With optB86b-vdW on r2SCAN geometries, we obtain for dissolved Be in Ni2Al3 in P-3m1 (rich limits set by the pure elements or spontaneous vacancies, ignoring other compounds) (remark: the same calculation in r2SCAN missed its lab check; this route is in doubt) a Q (V_Ni mechanism, equilibrium, Ni-rich, from the most stable site) of 5.85 eV, an equilibrium activation energy Q for diffusion via Al vacancies in the Ni-rich limit, measured from its lowest-energy site of 2.85 eV, an equilibrium activation energy Q for diffusion via Ni vacancies in the Al-rich limit, measured from its lowest-energy site of 2.80 eV and a Q (V_Al mechanism, equilibrium, Al-rich, from the most stable site) of 4.94 eV.

With r²SCAN, we obtain for Cr dissolved in NiSi₂ in Fm-3m (chemical potentials bounded by the elemental phases or spontaneous vacancy formation, competing compounds not considered) (remark: this method missed its lab check) a Q (V_Ni mechanism, equilibrium, Ni-rich, from the most stable site) of 5.48 eV and an equilibrium activation energy Q for diffusion via Ni vacancies in the Si-rich limit, measured from its lowest-energy site of 4.85 eV.

Calculations on W dissolved in Ni₃Si in Pm-3m (chemical potentials bounded by the elemental phases or spontaneous vacancy formation, competing compounds not considered) with optB86b-vdW on r2SCAN geometries (remark: the same calculation in r2SCAN missed its lab check; this route is in doubt) yield a Q (V_Ni mechanism, equilibrium, Ni-rich, from the most stable site) of 4.27 eV and an equilibrium activation energy Q for diffusion via Ni vacancies in the Si-rich limit, measured from its lowest-energy site of 1.63 eV.